| Formula | Method | Spin-state energy of the triplet with respect to the singlet [kJ mol⁻¹] |
|---|---|---|
| gaseous Ni(SiCl3)Cl | PW6B95-D3(BJ)//ωB97X-D3(BJ) | 19.5 |